Simulation summary

Within DFT-r2SCAN, ZrPt<sub>2</sub>S<sub>2</sub>Te<sub>4</sub> in P3m1, no. 156 is found to have a theoretical electronic band gap of 0.0 eV. SrO3 in Aea2 was studied in DFT-PBEsol, where its harmonic mean of the directional hole effective masses equals 2.023 m_0, its shear modulus (VRH average) equals 18.20 GPa, its E<sub>VRH</sub> equals 49.87 GPa, its Hill-averaged Poisson ratio equals 0.370 and its longitudinal sound speed in the polycrystalline material equals 4.706 km/s. AuPd2In in P4/mmm was studied in DFT-r2SCAN, where its electronic density of states near the Fermi level (within about 0.2 eV) equals 0.186 states/eV per atom, its mean carrier speed at the Fermi energy equals 6.420 10⁵ m/s, its isotropically averaged Drude plasma energy equals 4.011 eV, its in-plane Drude plasma frequency equals 3.642 eV, its Drude ħω_p (c-axis component) equals 4.661 eV and its product of resistivity and electron mean free path, averaged over directions equals 24.29 10⁻¹⁶ Ω m². SrMgZn<sub>2</sub>Ge<sub>2</sub> in P-3m1, no. 164 was studied in PET-OMAD-S (machine-learned potential), where its shear modulus (VRH average) equals 24.48 GPa, its E<sub>VRH</sub> equals 63.99 GPa, its elastic stiffness coefficient c<sub>11</sub> equals 127.8 GPa, its elastic stiffness coefficient c<sub>12</sub> equals 41.31 GPa, its elastic stiffness coefficient c<sub>13</sub> equals 32.98 GPa and its elastic stiffness coefficient c<sub>33</sub> equals 61.51 GPa.